| Formula | Space group | Case | Method | Remark | Result | measured |
|---|---|---|---|---|---|---|
| Ni₆CuAl₅ | No. 71 | - | vdW-DF-cx | - | near-Fermi-level density of states (DOS, window half-width ≈ 0.4 eV) 0.497 states/eV per atom | - |
| MnZn₂N₃ | No. 36 | - | DFT-r2SCAN | not the ground state | largest atomic spin magnetic moment 1.768 μ_B; near-Fermi-level density of states (DOS, window half-width ≈ 0.4 eV) 0.092 states/eV per atom; spin polarization around the Fermi energy 86.00 % | - |
| Ti₄MoBi | No. 12 | - | PBEsol+DMFT | - | max. long-lived d moment (PM state) 0.122 μ_B; instantaneous d-shell moment (maximum over sites) 1.723 μ_B; QP mass enhancement 1.177 | - |
| BaSrCu6O8 | Immm | - | DFT-r2SCAN | - | cell volume per atom 14.1 Å³/atom | - |
| WRu₅Al₄ (110) | No. 123 | 8.4 Å film | DFT-HSE06 | - | theoretical band gap 0.00 eV | - |
| Hf₃Zr₃ZnBi₂ | No. 157 | neutral antisite Hf on the Bi sublattice (Hf(Bi)), 27-atom cell | optB88-vdW | - | near-Fermi-level density of states (DOS, window half-width ≈ 0.4 eV) 0.776 states/eV per atom | - |
| cobalt phosphoselenide (CoPSe) | No. 14 | (100) surface, 11.1 Å film | DFT-HSE06 | - | E_vac − E_CBM 4.31 eV | - |
| Zn₃Ga₂Se₆ | No. 146 | In at the Zn position (In(Zn)), 1 in 9 | WC | doubtful: it includes the strain energy of another functional's geometry | ΔE_sub 1.18 eV | - |
| AgCuSb | No. 129 | - | DFT-PBEsol | - | cell volume per atom 18.2 Å³/atom | - |
| Pd4Te | P-421c | (001) surface, 8.6 Å film | DFT-HSE06 | - | theoretical band gap 0.00 eV | - |
| Co₄Cu₅AgAl₄ | No. 2 | - | DFT-PBEsol | doubtful: the cell and its end members may not have kept one structure | energy of mixing ΔE_mix (reference states: Co₂Ag₃Al₂ and Co₂Cu₃Al₂, both in space group C2/m) 9.302 meV atom⁻¹ | - |
| SrBiO₃ | No. 15 | - | DFT-r2SCAN | - | a 10.58 angstrom; b lattice parameter 6.048 angstrom; c-axis lattice parameter 10.33 angstrom | - |
| CaCo3Ga2 | P6/mmm | Sr substituting for Ca, 1 in 6 | DFT-PBEsol | - | a 5.154 angstrom; c-axis lattice parameter 3.793 angstrom; average distance from the dopant site to its 18 nearest neighbors 3.155 angstrom; change in cell volume per atom 0.797 % | - |
| chromium metal (Cr) | No. 223 | Ru on a lattice site (Ru(Cr)) (12-fold site), 1 in 32 | DFT-HSE06 | - | ΔE_sub -0.16 eV | - |
| In₂GaP₂As (100) | No. 119 | 6.1 Å film | DFT-r2SCAN | - | ionisation energy 5.20 eV | - |
| CuInS2 | Pnma | - | SOGGA | doubtful | harmonic average of the effective mass of holes over crystal directions 0.791 m0 | CuInS2 (roquesite, I-42d): hole mass = 1.3 m_e (Hall effect) |